DFT results

r2SCAN meta-GGA predicts that the 24 Zn atoms in InGaZnO4 (amorphous) (pristine, quenched model 2) (remark: such values missed their lab check; a learned potential made the glass) has a mean absolute ⁶⁷Zn quadrupolar coupling constant C_Q over all sites of 23.5 MHz and an average absolute nuclear quadrupole coupling constant (C_Q) of ⁶⁷Zn for the 21 sites with 4-fold oxygen coordination of 24.9 MHz. HSE06 on r2SCAN geometries predicts that the 48 Zn atoms in amorphous mixed oxide of indium, gallium and zinc in the atomic proportions 1:1:4 (pristine, quenched model 4) (remark: such values missed their lab check; a learned potential made the glass) has a mean absolute ⁶⁷Zn quadrupolar coupling constant C_Q over all sites of 22.0 MHz, an average absolute nuclear quadrupole coupling constant (C_Q) of ⁶⁷Zn for the 42 sites with 4-fold oxygen coordination of 21.8 MHz and an average absolute nuclear quadrupole coupling constant (C_Q) of ⁶⁷Zn for the 6 sites with 5-fold oxygen coordination of 23.0 MHz. HSE06 on r2SCAN geometries gives amorphous In-Ga-Zn oxide (In:Ga:Zn = 3:1:1) (defect-free) (remark: such values missed their lab check; a learned potential made the glass) a mean size of the quadrupole coupling C_Q of ⁶⁷Zn (highest of 4 quenched samples) of 25.8 MHz, a scatter (1σ) of the mean size of the quadrupole coupling C_Q of ⁶⁷Zn (over 4 quenched samples) of 2.8 MHz, a mean size of the quadrupole coupling C_Q of ⁷¹Ga (mean over 4 quenched samples) of 18.0 MHz, a mean size of the quadrupole coupling C_Q of ⁷¹Ga (lowest of 4 quenched samples) of 16.3 MHz, a mean size of the quadrupole coupling C_Q of ⁷¹Ga (highest of 4 quenched samples) of 20.7 MHz and a scatter (1σ) of the mean size of the quadrupole coupling C_Q of ⁷¹Ga (over 4 quenched samples) of 1.9 MHz.